Simulation summary

AlCl3 adsorbed on Al-terminated Al3Ta(110) precovered with 8.6 Cl per nm², 1.4 nm² cell by RPBE//rev-vdW-DF2 (remark: the same calculation in rev-vdW-DF2 missed its lab check on clean surfaces; the surface itself rearranges; the layer rearranges into a higher form than its reference, and a lower one may exist; an adsorbed state may be short-lived; the layer has a lower arrangement that the search missed; may include a further rebuilding of the surface) -> adsorption energy ΔE_ads (exothermic negative) 1.58 eV, adsorption energy difference from the bare surface (positive if weaker) 3.03 eV
loss of one H atom from adsorbed C2H4 to the surface, forming CH2CH* and H*, on Al-terminated Ni2Al3(10-11) by rev-vdW-DF2 (remark: not checked against measurements) -> reaction energy for separately adsorbed reactants and products 0.39 eV
transition state of the gas-phase ligand exchange Rh(Me-amd)(CO)2 + AlCl3 → RhCl(CO)2 + Al(Me-amd)Cl2, singlet path, step 2 of 2; Me-amd: N,N'-dimethylacetamidinate by ωB97X-D3(BJ) -> imaginary frequency magnitude 52 cm-1, Hirshfeld group charge Q of the atoms originating from the first reactant 0.35 e
monoclinic HfO2 [P21/c], In on Hf's site next to interstitial Li, charge -1, spin 1/2, about C1 symmetry, nucleus: Hf with 7 O at 2.08 to 2.24 Å, 3.23 Å from the atom with the most spin by hybrid DFT (HSE06) (remark: this charge is never the stable one) -> N↑ − N↓ in the atom's Voronoi cell 0.148 electrons, Ns↑ − Ns↓ in the atom's PAW sphere 0.001 electrons, p contribution to the site's PAW-sphere spin magnetisation 0.002 electrons, d-projected spin magnetization within the atom's PAW sphere 0.124 electrons
bilayer of α-In2Se3-type Al2Se3 (fourfold side down) in AbBcA BcCaB stacking, stacking listed bottom to top, anions in uppercase by rev-vdW-DF2 (remark: not checked against measurements; rough, as the gap is nearly or fully closed; sensitive to the choice of valence shells) -> interlayer distance between facing atomic planes 3.224 angstrom
α-gallium nitride, zinc–vacancy complex (ZnGa–VGa), spin state with total moment 3 μB for defect charge -1 and 2 μB for defect charge -2 by DFT (r2SCAN) (remark: the spin is unsure; the pair isn't bound at some charges; such values missed their lab check) -> emission FWHM at 0 K for electron capture in charge state -1 0.34 eV, emission bandwidth at 0 K for hole capture by a center of charge -2 0.33 eV
a-InGaZnO4 obtained at a quenching rate of 270 K ps⁻¹, O atom (bonded to 1 Ga and 2 Zn; 3.64 Å from the defect) at interstitial H (charge -1; as a hydroxyl; nearest metals Zn at 2.3 Å, Zn at 2.4 Å, In at 3.0 Å, Ga at 3.0 Å and In at 3.0 Å) by HSE06 on r²SCAN geometries (remark: such values missed their lab check; a learned potential made the glass; metals trap two of the electrons, and in HSE06 such forms are almost never as stable as charge +1) -> ¹⁷O C_Q 5.13 MHz
amorphous Ga-Zn oxide (Ga:Zn = 2:1), Zn atom (bonded to 4 O; 3.92 Å from the defect) at interstitial H (charge -1; as a hydroxyl; nearest metals Ga at 2.4 Å, Ga at 2.4 Å, Ga at 2.7 Å, Zn at 2.8 Å and Ga at 3.1 Å) by HSE06 on r²SCAN geometries (remark: such values missed their lab check; a learned potential made the glass; metals trap two of the electrons; includes a lasting rearrangement of the glass) -> ⁶⁷Zn quadrupole coupling C_Q (eQV_zz/h) -11.9 MHz
aqueous-phase Hf–O bond scission in the HfO2 cluster model Hf(OH)3-OHf(OH)3 by HO2⁻ without O–O cleavage in the anion, 3 additional explicit H₂O, etchant at 1 mol L⁻¹, path starting with binding of the new group at the metal center by ωB97M-V/C-PCM//B3LYP-D4 (remark: this method missed its lab check; in ωB97M-V/SMD it lies below a neighboring minimum, so is no barrier from that side; includes the metal's uptake of water; the metal may hold too few waters; forms with a further bridge, which can be much lower, were left out) -> free energy of the third activated complex (H transfer) relative to the sum of the individual reactant free energies at 25 °C -212.4 kJ/mol
ordinary-density a-SiO2 constructed with a bond-switching algorithm, one Xe atom, at one cell's bottleneck, in a ring of 10 Si and 10 O atoms, centred 2.56 Å from the nearest atom of the undisturbed glass, closest contact Xe to O 2.92 Å by transition-state theory on r²SCAN+rVV10 (remark: not checked against measurements; the glass is a bond-switching model; uncertain by an order of magnitude or more; a real film may be far more permeable) -> log10 P at 25 °C for that cell (dilute-gas permeability P in mol/(m·s·Pa)) -36.5, log10 P at 200 °C for that cell (dilute-gas permeability P in mol/(m·s·Pa)) -28.4, log10 P at 400 °C for that cell (dilute-gas permeability P in mol/(m·s·Pa)) -24.2, log10 P at 900 °C for that cell (dilute-gas permeability P in mol/(m·s·Pa)) -20.0
interstitial H in a stack of monoclinic HfO2(001) between TiN(111) electrodes, 2.8 Å inside the electrode from interface 1, 6.3×10¹³ per cm² by DFT (PBEsol) (remark: one site in one model; not checked against measurements) -> E_f at the electrode's EF (H2 molecule reference) 2.07 eV
ordered Hf0.5Zr0.5O2 [Pc], silicon–hydrogen complex (Si(Hf)–H(i)), polar orthorhombic phase, Hf and Zr in alternate (001) planes, charge 0, spin 1/2, about C1 symmetry, nucleus: Zr with 7 O at 2.09 to 2.31 Å, 3.3 Å from the atom with the most spin by DD-PBE0 on HSE06 geometries (remark: this charge is never the stable one) -> quadrupolar coupling constant of ⁹¹Zr 18.8 MHz, N↑ − N↓ in the atom's Voronoi cell 0.005 electrons
reaction CoCp2* → Co(cyclo[CCHCHCHCH])(Cp)* + H* on Co/Si-terminated CoSi(100) precovered with 2.6 N(CH3)2 per nm², slab area 1.56 × 10⁻¹⁴ cm² per cell by RPBE//rev-vdW-DF2 (remark: the reactant is unbound in this method, so this means little) -> transition-state energy relative to the adsorbed reactant 0.55 eV
SiMe3Cl adsorbed on amorphous Ta2O5 with 4.7 OH per nm², coverage 0.79 per nm², reacted: split into SiC3H9 (on O) and Cl (unbound), 1 Si-Cl bond opened by HSE06-D3//r²SCAN+rVV10 (remark: not checked against measurements; one small patch, and a learned potential made the glass; the surface is metastable, as it has a lower form; other products may be lower) -> reaction energy for chemisorption from the gas, with reaction at the surface (negative = exothermic) -1.65 eV
amorphous In-Zn oxide (In:Zn = 5:1), O atom (bonded to 4 In; 2.92 Å from the defect) at an O vacancy (charge +2; the missing O was bonded to 3 In; nearest metals In at 1.9 Å, In at 2.1 Å, In at 3.0 Å, In at 3.6 Å and In at 3.7 Å) by DFT (r2SCAN) (remark: such values missed their lab check; a learned potential made the glass; includes a lasting rearrangement of the glass) -> ¹⁷O C_Q 1.84 MHz, electric-field-gradient (EFG) asymmetry η 0.22
SiO2 (amorphous, Si:OH = 6:1, model formula Si36O75H6), reaction Si-OH + H2S → Si-SH + H2O of one molecule with one Si-OH bond, at one 1.61 Å bond selected for a low transition-state energy, attacked Si coordinated by 4 O, leaving O by 1 H and 1 Si, Si–O–H angle 119° by transition-state theory on r²SCAN+rVV10 (remark: not checked against measurements; the glass is a bond-switching model; the highest of 2 saddles; no tunnelling or back reaction) -> log10 of the pre-exponential factor in s⁻¹ at 900 °C, including the zero-point contribution 10.5
hexagonal VSi2 (vanadium disilicide) [P6222], helium trapped by the silicon vacancy, He coordinated by 7 Si and 5 V by DFT (r2SCAN) -> energy quantum of the softest of the three localised helium vibrations with the host held fixed 49 meV, second-lowest of the three local vibrational mode energies of He (host atoms fixed) 53 meV, highest He vibrational frequency ħω in the rigid-lattice approximation 65 meV
the transition state of the gas-phase oxidative addition MoBr4 + CH3OH → MoH(CH3O)Br4, singlet path by ωB97X-D3(BJ) (remark: spin-contaminated) -> imaginary frequency magnitude 952 cm-1, Hirshfeld group charge Q of the atoms originating from the first reactant 0.06 e, magnitude of the net spin population on the first reactant's atoms 0.30
cleavage of the Si-C bond in Si(OH)3-CF3 by aqueous HF, a cluster model for as-deposited and plasma-treated low-k dielectrics, plus 3 explicit H2O, etchant conc. 1 M, proceeding associatively by PBE0-D3(BJ)/SMD//B3LYP-D4 (remark: this method missed its lab check; the change with temperature is unreliable) -> per-bond log10 TST rate (rate in s⁻¹) for 1 M etchant at T = 80 °C -1.3
wurtzite AlN [P63mc], Y on Al's site next to interstitial H, charge -1, atom: Y with 1 H at 1.96 Å and 5 N at 2.18 to 2.92 Å, part of the defect by r²SCAN ΔSCF (remark: such values missed their lab check, which had only other elements) -> Y 3d BE shift referenced to the yttrium-on-aluminum defect with charge 0 -0.90 eV, initial-state Y 3d binding-energy shift with respect to the Y_Al defect with charge 0 -0.86 eV, final-state component of the Y 3d CLS (vs. Y_Al with q = 0) -0.04 eV
amorphous Ga-Zn oxide (Ga:Zn = 5:1), O atom (bonded to 3 Ga; 3.92 Å from the defect) at interstitial H (charge -1; as H on metal; nearest metals Ga at 1.6 Å, Ga at 1.6 Å, Ga at 2.9 Å, Ga at 3.0 Å and Ga at 3.3 Å) by LAK on r²SCAN geometries (remark: such values missed their lab check; a learned potential made the glass; usually not the lowest form at this charge) -> ¹⁷O C_Q 5.15 MHz
(100)-oriented Si0.5Ge0.5 in the 2×1 dimer reconstruction with one chemisorbed H at every dimer atom, Zn atom (in CH3Zn; bonded to C, and to Ge of the surface) of reacted ZnMe2 (split into CH3Zn (on Ge) and CH3 (on Si)), areal coverage of 0.82 per square nanometer by r²SCAN on r²SCAN+rVV10 geometries (remark: one random arrangement of the alloy; other products may be lower) -> ground-state QTAIM charge of Zn 0.59 e, Bader charge on Zn in the core-hole state, including the charge of the hole 0.96 e, extra electrons in the adsorbate's Bader volumes with the core hole relative to the ground state (overestimate of charge transfer) 0.51
RuCl4* → RuCl3* + Cl* over Al-terminated RuAl(100) in the presence of 4.7 C2H5 per nm², slab area 1.07 × 10⁻¹⁴ cm² per cell by RPBE//rev-vdW-DF2 (remark: the barrier may be too high, as the path starts above the reactants' lowest state; the layer rearranges into a higher form than its reference, and a lower one may exist) -> Ea,app (from the gas-phase reactant) -1.53 eV, transition-state destabilisation relative to the clean surface, both energies referenced to the gas (positive = less stable) 3.50 eV
cubic ordered AlSb0.125As0.875 [F-43m], carbon-on-antimony substitution (CSb), ordered compound, μi set to the pure elements by rev-vdW-DF2 with HSE06 band edges (remark: not checked against measurements) -> midgap formation energy 0.28 eV, lowest-formation-energy charge state at midgap -1 e